Simulation summary

cesium rhodium copper carbide Cs$_{4}$RhCuC$_{4}$ (space group #164), +1.5% biaxial strain in the (11-20) plane | PBEsol (remark: doubtful) | hole conductivity effective mass (directional harmonic mean) 0.825 m_0
ordered CuAl$_{0.5}$Ga$_{0.5}$O$_{2}$ (space group #164), -3% biaxial strain in the (0001) plane | PBE (remark: doubtful) | ⟨σ$_{∥}$⟩ (tension positive) -9.791 GPa | hole conductivity effective mass (directional harmonic mean) 1.793 m_0
indium gallium aluminum nitride In$_{3}$GaAl$_{2}$N$_{6}$ (space group #156), -0.8% uniaxial strain along [11-20] | RPBE | theoretical direct band gap 0.488 eV
Sn$_{3}$SSe$_{2}$ (space group #164), on the lattice of Pb3SSe2 | MACE-MPA-0 (machine-learned potential) | B$_{0}$ 33 GPa